First-principles data

| Formula | Symmetry | System | Method | Surface energy σ [J m⁻²] | experiment |
|---|---|---|---|---|---|
| B2 PdIn(111) | - | - | LDA | 1.20 | - |
| N2 Ta1 Zr1(10-12) | P6_3/mmc, No. 194 | - | r²SCAN | 1.77 | - |
| Al1 Nb1 O6 Pb2(01-12) | Fm-3m, No. 225 | - | r²SCAN | 0.92 | - |
| ScFeGe2 | Pbam | (110) surface | r²SCAN | 1.20 | - |
| antimony monoiodide(201) | C2/m, No. 12 | - | r2SCAN+rVV10 | 0.15 | - |
| Ir7 N2 Ti9(100) | Pm-3m, No. 221 | - | r²SCAN | 2.32 | - |
| Ir2 O6 Re1(112) | P4_2/mnm, No. 136 | - | r²SCAN | 1.81 | - |
| B2 Ba2 Ca1 N4(101) | P2_1/c, No. 14 | - | r2SCAN+rVV10 | 0.95 | - |
| Fe4 Hf1 Si2 Zr1(103) | P4/mmm, No. 123 | NM calculation | PBEsol | 2.82 | - |
| B7 F64 Fe1 Sb8(100) | Pm, No. 6 | - | r2SCAN+rVV10 | 0.11 | - |
| cubic strontium difluoride(110) | - | - | r²SCAN | 0.59 | SrF2 (fluorite, Fm-3m): surface energy = 0.26 J/m² (controlled cleavage) |
| beryllia(10-14) | R3m, No. 160 | - | r²SCAN | 1.89 | - |